The O vacancy in hexagonal La2O3 (charge -2, spin 1, on the O site with 4 La at a mean 2.39 Å, about C3v symmetry, nucleus: La with 7 O at 2.36 to 2.78 Å, 5.43 Å from the atom with the most spin, mean of 3 alike) was studied in DD-PBE0 on HSE06 geometries (remark: hardly checked against measurements for such a metal; the orbital term is left out, and may be large; the isotropic part lacks core polarization), where its ¹³⁹La Fermi contact hyperfine coupling equals -7.75 MHz and its ¹³⁹La dipolar hyperfine term A_dip (A∥ = A_iso + 2A_dip) equals 1.18 MHz.